{"formula": "Rh₂Cl₂I₃Br", "sg": "P1", "xc": "r2SCAN+D3(BJ)", "formation energy [eV/atom]": -0.7}